Calculated properties

formula, space group, case, theory, remark, result
C8H8OSe2, P-1, -, PBEsol+D3(BJ), -, hole effective mass (harmonic mean over directions) 2.530 m₀
tetragonal LaPbO₂Br, I4mm, -, TASK, -, hole effective mass (harmonic mean over directions) 2.379 m₀
monoclinic Rb₃KBe₂Pb₂, Pm, -, DFT (PBEsol), -, hole effective mass (harmonic mean over directions) 1.180 m₀
monoclinic SbAlI₆, C2/m, -, r²SCAN+rVV10, doubtful, hole effective mass (harmonic mean over directions) 1.847 m₀
tetragonal Cs₂K₃AuO₂Te, P4̄m2, -, HSE06 hybrid DFT, doubtful, hole effective mass (harmonic mean over directions) 1.789 m₀
InAlPAs, P3m1, "+3% uniaxial strain along [1-100], other dimensions held", DFT (PBEsol), -, hole effective mass (harmonic mean over directions) 0.157 m₀; strain energy per atom 7.265 meV/atom; uniaxial stress (tension positive) 3.340 GPa
chloranil (C₆Cl₄O₂), -, at 3 GPa, vdW-DF-C09, -, hole effective mass (harmonic mean over directions) 1.413 m₀
orthorhombic Br₃F, Cmc2₁, -, r²SCAN+D3(BJ), -, hole effective mass (harmonic mean over directions) 2.306 m₀
monoclinic K₂Ti₄O₉, C2/m, "+2.4% uniaxial strain along [010], other dimensions held", r2SCAN meta-GGA, -, hole effective mass (harmonic mean over directions) 4.663 m₀; strain energy per atom 5.103 meV/atom; uniaxial stress (tension positive) 4.975 GPa
trigonal Al₄Se₃S, P3m1, -, r²SCAN+rVV10, -, hole effective mass (harmonic mean over directions) 0.535 m₀
C26H10F4S4, P21/c, at 2 GPa, GAM, "doubtful: the k-points may have missed a band edge, or a crossing of bands", hole effective mass (harmonic mean over directions) 4.511 m₀
orthorhombic Cs₂Au₂HfSe₄, C222, on the lattice of Cs2Ag2HfSe4, DFT (PBEsol), -, hole effective mass (harmonic mean over directions) 0.656 m₀; Hill-averaged shear modulus GH 14.63 GPa; Young's modulus (Voigt–Reuss–Hill average) 36.65 GPa; isotropic Poisson ratio (VRH) 0.253; longitudinal wave speed cL in a polycrystal 2.514 km s⁻¹